DFT results

Task: estimate the r²SCAN+rVV10 result for the reaction O-H* + SiH3(NiPr2) → O-SiH3* + HNiPr2 (first ligand exchange) on dried amorphous SiO2, with strained, exposed Si and 1.4 free OH per nm² (1.45 nm² cell) (remark: one patch of a glass that a learned potential made).
Answer: zero-point correction to the transition-state energy (relative to the separated reactants) 0.04 eV and zero-point correction to the reaction energy (from the separated reactants to the separated products) 0.04 eV

Task: estimate the r²SCAN+rVV10 result for the reaction Si-C + HBr → Si-Br + H-C of one molecule with one Si-C bond in non-crystalline SiOCN with 11 atom % H (represented by Si40O40N18C10H14) (bond length 2.03 Å, one bond selected for a low transition-state energy, attacked Si (CN: 1 O, 1 N, 2 C), leaving C (CN: 4 Si) at 99°, 115° and 116° to the Si–C bond) (remark: the glass is a bond-switching model; the highest of 2 saddles).
Answer: zero-point correction to the transition-state energy (relative to the free gas and the empty glass) -0.02 eV